When Gd₂Pd₆In in P3̄m1 (+0.75% uniaxial strain along [0001]) is calculated with HSE06 hybrid DFT (remark: doubtful), the mean density of states in a window of roughly ±0.2 eV centred on EF is 0.278 states/eV per atom.
We ran GGA-PBEsol on Pt₂Ge₃Se₅ in R3̄m (at 12 GPa) (remark: doubtful) and found that its mean density of states in a window of roughly ±0.2 eV centred on EF is 0.393 states/eV per atom.
When Hf3Ir in Pm-3n is calculated with r2SCAN meta-GGA, the mean density of states in a window of roughly ±0.2 eV centred on EF is 1.100 states/eV per atom.
When MoIr₃Pt₄ in I4/mmm is calculated with WC, the mean density of states in a window of roughly ±0.2 eV centred on EF is 1.174 states/eV per atom.